Calculated properties

compound & case & functional & remark & result \\
\hline
the reaction TaCl5* + H* → TaCl4* + HCl* on Si-terminated TaSi2(10-12) precovered with 13.8 H per nm² & 1.53 nm² cell & harmonic transition-state theory on RPBE//rev-vdW-DF2 & the surface itself rearranges; the layer rearranges into a higher form than its reference, and a lower one may exist; the barrier may be too low, as DFT didn't follow the whole path; DFT didn't follow the whole path; may be too fast, as any rise to the separated fragments isn't counted & log10(k$_{f}$/s⁻¹) at 200 °C, per site at unit coverages -9.0; log10(k$_{f}$/s⁻¹) at 300 °C, per site at unit coverages -5.1; log10(k$_{f}$/s⁻¹) at 400 °C, per site at unit coverages -2.3 \\
gaseous ZrCl4(py) & name: tetrachloro(pyridine)zirconium & binary-encounter-Bethe (BEB) theory on G0W0 levels//ωB97X-D3(BJ) & not checked against measurements & maximum total EI cross section 31.0 Å²; position of the maximum in the electron ionisation cross-section 71 eV \\